Calculations on Cs2 Ge1 Hg1 (310) (Cmcm, no. 63) with r2SCAN yield a surface formation energy of 0.2 J/m^2.